monoclinic Mo3SnTe8 (Pm) by rVV10 => enthalpy of formation -0.05 eV/atom
trigonal Al2YN3 (P3m1) by LAK => enthalpy of formation -1.34 eV/atom
cubic Al4AsN3 (P-43m) by GGA-PBE => enthalpy of formation -0.79 eV/atom
tetragonal SnBaO2Te (P4/mmm) by GGA-PBE => enthalpy of formation -1.09 eV/atom
tetragonal In4CuAg (I422) by PET-OMat-S (machine-learned potential) => enthalpy of formation 0.01 eV/atom
tetragonal VWSi4 (P4/mmm) by GGA-PBEsol => enthalpy of formation -0.49 eV/atom
tetragonal TiZrPb2O6 (P4/mmm), relaxed from Cmmm by GGA-PBE => enthalpy of formation -2.34 eV/atom
Sn2SeTe3 (P3m1) by rev-vdW-DF2 => enthalpy of formation -0.08 eV/atom
hexagonal Ca2H3AsO6 (P-62m) by r²SCAN+D3(BJ)-ATM => enthalpy of formation -1.80 eV/atom
monoclinic Cu3Ni (C2/m) by PET-OMat-S (machine-learned potential) => enthalpy of formation 0.01 eV/atom
orthorhombic HfGeO4 (Cmmm) by SevenNet-l3i5 (machine-learned potential) => enthalpy of formation -2.52 eV/atom
orthorhombic NiPtW2 (Pmmm) by GGA-PBE => enthalpy of formation -0.06 eV/atom
trigonal Re2W2SSe7 (P3m1) by rev-vdW-DF2 => enthalpy of formation -0.35 eV/atom
Al3Ga3N4P2 (Amm2) by PET-OMAD-S (machine-learned potential) (remark: doubtful: it includes the strain energy of another functional's geometry) => enthalpy of formation -0.34 eV/atom
trigonal ReWS2Se2 (P3m1) by vdW-DF-cx (remark: doubtful: it includes the strain energy of another functional's geometry) => enthalpy of formation -0.51 eV/atom
Ca3BaS (Pm-3m) by PET-OMAD-S (machine-learned potential) => enthalpy of formation -0.70 eV/atom